Calculated properties

Within r2SCAN, Ti<sub>4</sub>NiRu (P4/mmm, no. 123) is found to have a reflectivity (450 nm) of 54 %, a reflectivity (550 nm) of 57 %, a reflectivity (633 nm) of 57 % and a reflectivity (650 nm) of 57 %. Within r2SCAN+rVV10, Ba<sub>6</sub>Bi<sub>2</sub>NS (Fm-3m, no. 225) is found to have a reflectivity (450 nm) of 35 %, a reflectivity (550 nm) of 33 %, a reflectivity (633 nm) of 32 % and a reflectivity (650 nm) of 31 %.